DFT results

Calculations on neutral antisite Al on the Ca sublattice in C15 CaAl₂ [Fd3̄m] (24 atoms per supercell) with PBEsol+D3(BJ) yield an electronic density of states near the Fermi level (within about 0.4 eV) of 0.509 states/eV per atom. Calculations on the indium bismuthide(100) surface [P4/nmm] (7.3 Å thick) with DFT-PBEsol yield a work function of 4.0 eV. With DFT (r2SCAN), we obtain for the VNbO₄(110) surface [I4₁md] (9.4 Å thick) a largest single-site spin moment (m_max) of 1.464 Bohr magnetons. With DFT-PBE, we obtain for a neutral O vacancy (4-fold site) in NaLiCu₂O₄ [P1̄] (24-atom simulation cell, with respect to the elemental phases) an energy of formation of 1.7 eV. Calculations on Al at the Ge position in ordered TiSi₀.₅Ge₀.₅ [Pmmm] (biaxially strained by -1.2% in the ordered crystal's own (100) plane, 1 out of 8) with DFT-PBE yield an electronic density of states near the Fermi level (within about 0.4 eV) of 0.669 states/eV per atom. With DFT-PBE, we obtain for the (11-20) surface of Sc2SeTe2 [P-6m2] (6.5 Å film) an average nearest-neighbour interatomic distance of 2.713 Å, a separation of the film's two opposite outermost atomic planes of 4.600 Å and a shortest interatomic distance of 2.462 Å. With MACE-MPA-0 (machine-learned potential), we obtain for neutral interstitial Pd in kotulskite (palladium monotelluride) (Pd-rich limit, 32-atom supercell) an energy of formation of 0.2 eV. Calculations on Bi₂Sb₂SeTe₅ [Cm] with DFT-PBEsol (remark: without LO-TO splitting) yield a maximum zone-center phonon frequency (no LO-TO splitting) of 161 cm^-1. With r2SCAN+D3(BJ), we obtain for a sheet of InGaSSe [Cm] (1 layer) a cleavage energy Ecl of 0.3 J m⁻². Calculations on SnSi₂Ge₃ [Cm] with DFT-PBEsol yield a lattice parameter a of 13.38 Å, a unit-cell parameter b of 4.048 Å and a unit-cell edge length c of 11.47 Å. Calculations on a neutral Mo vacancy in WMoC [P3m1] (27-atom simulation cell, with respect to the elemental phases) with DFT-PBEsol yield an energy of formation of 2.8 eV. Calculations on NaAgTiWO₆ [R3] with CHGNet 0.3.0 (machine-learned potential) yield a cell volume per atom of 12 Å³ per atom. Calculations on the LiSi₂N₃(110) surface [Cmc2₁] (9.2 Å thick) with revTPSS (remark: doubtful: it includes the strain energy of another functional's geometry) yield a specific surface energy of 1.8 J m⁻². Calculations on the (110) surface of B2 KCl [Pm-3m] (16.3 Å film) with HSE06@PBE yield a calculated minimum direct band gap of 5.487 eV. In experiments on bulk KCl (Fm-3m), the band gap is 8.4 eV (direct). With HSE03, we obtain for a neutral H vacancy (site 2 of 2) in CuH₂AsO₄ [Pna2₁] (32 atoms per supercell) a calculated maximum bandgap in the neighbourhood of the Fermi energy of 1.214 eV, a calculated HOMO-LUMO energy gap ΔEHL of 0.159 eV, a total spin moment per cell of 1 Bohr magnetons and a largest single-site spin moment (m_max) of 0.406 Bohr magnetons. With rev-vdW-DF2, we obtain for a nanosheet of SnPtSe₄ [C2/m] (1-layer slab) an EA of 4.9 eV.